According to r2SCAN+D3, α-Mg3Bi2 [P-3m1] has an elastic constant C33 of 81.9 GPa, an elastic constant C44 of 17.0 GPa and an elastic constant C66 of 18.5 GPa.